Simulation summary

Calculations on an In atom (bonded to 6 O; to 5 O without the defect; 3.09 Å from the defect) at interstitial H (charge -1; as H on metal; nearest metals Ga at 1.7 Å, In at 1.8 Å, Ga at 2.7 Å, In at 3.1 Å and Ga at 3.3 Å) in amorphous In-Ga oxide (In:Ga = 1:1) with r2SCAN (remark: such values missed their lab check, which had only other elements; a learned potential made the glass; usually not the lowest form at this charge; includes a lasting rearrangement of the glass) yield a C_Q(¹¹⁵In) of -138 MHz and an EFG asymmetry parameter η of 0.89.